Compound; Symmetry; Method; Calculated energy band gap [eV]
Pb2FeCoO6; Fm-3m; vdW-DF-cx; 0.00